HSE06 ΔSCF on r2SCAN+rVV10 geometries gives an Al atom (in CH3Al; bonded to C, and to 3 O of the surface) of reacted AlMe3 (split into CH3Al (on O) and 2 × CH3 (on Al)) on bare α-Al2O3(0001) (coverage 0.73 per nm²) (remark: its lab check passed, but had no case like this; other products may be lower) an Al 2p3/2 core-level shift with respect to the substrate line of 0.23 eV.

r2SCAN ΔSCF on r2SCAN+rVV10 geometries gives a surface Al atom (bonded to 6 Ru and 3 Al, and to O of the adsorbate; level with the adsorbate-free surface's top heavy atom; one of 2 alike) beside intact adsorbed acetone on clean (110) surface of RuAl (coverage 1.00 × 10¹⁴ cm⁻²) (remark: its lab check passed, but had no case like this) an Al 2p3/2 core-level shift with respect to the substrate line of 0.64 eV, an initial-state contribution to the Al 2p3/2 core-level shift relative to the substrate peak of 0.79 eV and an Al 2p3/2 core-level shift from the substrate line (final-state part only) of -0.15 eV.

r2SCAN ΔSCF on r2SCAN+rVV10 geometries predicts that an Al atom (in CH3AlCl; bonded to C and Cl, and to 2 N and Al of the surface) of reacted AlMe2Cl (split into CH3AlCl (on Al and N) and CH3 (on Al)) on clean (10-10) surface of AlN (coverage 1.08 × 10¹⁴ cm⁻²) (remark: its lab check passed, but had no case like this; other products may be lower) has an Al 2p3/2 core-level shift with respect to the substrate line of 1.34 eV, an initial-state contribution to the Al 2p3/2 core-level shift relative to the substrate peak of 1.14 eV and an Al 2p3/2 core-level shift from the substrate line (final-state part only) of 0.20 eV.